First-principles data

crystal & space group & system & method & remark & electron affinity [eV] & measured \\
\hline
potassium lanthanum sulfide & #166 & (11$\bar{2}$0) face, film thickness 10.6 Å & r²SCAN+D3(BJ)-ATM & - & 1.94 & - \\
RbSbTe2 & R3m & (11-20) surface, 4.4 Å film & HSE06 & - & 2.22 & - \\
F6 Fr1 Ru1 & #166 & (11$\bar{2}$0) face, film thickness 12.2 Å & HISS & - & 5.82 & - \\
calcium stannate & #148 & (11$\bar{2}$0) face, film thickness 5.5 Å & PBEsol & - & 3.80 & - \\
As1 In3 N1 Sb1 & #8 & (010) face, film thickness 4.1 Å & r²SCAN+SOC & - & 3.54 & - \\
As2 K2 Pt1 & #63 & (100) face, film thickness 6.3 Å & HSE06 & - & 1.09 & - \\
ordered Cd$_{0.6}$Zn$_{0.4}$S$_{0.4}$Te$_{0.6}$ & #160 & (11$\bar{2}$0) face, film thickness 8.5 Å & HSE06 & - & 3.60 & - \\
zirconium dioxide & #29 & (110) face, film thickness 10.9 Å & HSEsol & - & 1.51 & ZrO2 (phase not stated): electron affinity = 2.4 eV \\
Rb2 Sn1 Sr1 Te4 & #121 & (001) face, film thickness 11.9 Å & HSE06 & - & 3.86 & - \\
In1 Sb1 Se5 Sn2 & #36 & 2D sheet, thickness of 2 layers & HSE06 & - & 3.62 & - \\
ordered Cd$_{0.2}$Hg$_{0.8}$Se$_{0.6}$Te$_{0.4}$ & #44 & (100) face, film thickness 8.9 Å & HSEsol & - & 4.47 & - \\
Ag1 Lu1 Te2 & #113 & (100) face, film thickness 10.3 Å & AM05 & - & 4.47 & - \\
CsRb4Br5 & Immm & (010) surface, 10.4 Å film & SCAN+rVV10 & - & 1.26 & - \\
Al2 Cs2 P2 S1 & #12 & (110) face, film thickness 11.2 Å & TM & - & 1.22 & - \\
Pb1 Se2 Sr1 & #123 & (110) face, film thickness 18.4 Å & r²SCAN+SOC & - & 3.57 & - \\
Pt1 S6 Sn1 Ti1 & #146 & 2D sheet, 1-layer & r²SCAN+D3(BJ) & doubtful & 5.67 & - \\